Task: estimate the PET-MAD-S 1.6 (machine-learned potential) result for LaCN2F [P2_1/m, monoclinic].
Answer: G_H 33.51 GPa, Young's modulus (Voigt–Reuss–Hill average) 88.47 GPa, ν (Hill average) 0.320, polycrystalline P-wave velocity 5.106 km/s, speed of sound (shear waves, polycrystal) 2.626 km/s and θ_D^el 367.5 K

Q: What does HSE06+D3 give for a two-dimensional structure of TeSe2 [R-3m, rhombohedral] (1-layer slab)?
A: The calculated E_g^dir is 1.525 eV.

Q: What does r²SCAN+D3(BJ) give for Cu2HgSiSe2Te2 [Fmm2, orthorhombic] (remark: doubtful: it includes the strain energy of another functional's geometry)?
A: The heat of formation is -0.21 eV per atom.

Q: What does rVV10 give for HfTiSe2Te2 [P3m1, trigonal]?
A: The average DOS within approximately ±0.4 eV of the Fermi level is 0.450 states/eV per atom.